## junction between InAsP (P content 87.5%) and InP, (001) orientation, at the in-plane lattice constant of InP
HSE06 + SOC results
conduction band offset of the second layer with respect to the first layer: 0.0577 eV
valence band offset of the first layer with respect to the second layer: 0.0924 eV
calculated band gap of the first layer: 1.23 eV
calculated band gap of the second layer: 1.38 eV

## Ag(111)/BaAu₂O₄(110)
r²SCAN+rVV10 results
remark: this method failed a lab check: work of separation
W_sep: 1.35 J/m²